Simulation summary

Q: What does HSE06 give for Rb3Na2AuSb2 (R-3m)?
A: The calculated bandgap is 1.30 eV.